Sc2VAsO8 (Amm2) | rSCAN | median photon energy of the optical transitions 7.787 eV
In4Al2Sb3As3 (P-4m2), -1.2% biaxial strain in the (001) plane | TASK | median photon energy of the optical transitions 4.524 eV